Calculated properties

SiH3SiH2 on I/Mo(110) at an I precoverage of 5.3 atoms/nm², surface cell area 1.12 nm²; rev-vdW-DF2 (remark: the layer rearranges into a higher form than its reference, and a lower one may exist; an adsorbate has partly split; an adsorbed state may be short-lived); d(Si_ads–Mo_surf), shortest 2.47 angstrom; d(H_ads–Mo_surf), shortest 1.86 angstrom; max. Si-H bond length (adsorbate) 1.89 angstrom; silicon–silicon bond length in the adsorbate 2.83 angstrom